First-principles data

* Ti5Rh6Au [Immm]: r²SCAN density of states at the Fermi level with spin-orbit coupling 0.68 per eV per atom
* Hf2TaZn6 [P6/mmm]: r²SCAN mean Bader charge on hafnium atoms 1.32 e, mean Bader charge on tantalum atoms 0.86 e, mean Bader charge on zinc atoms -0.58 e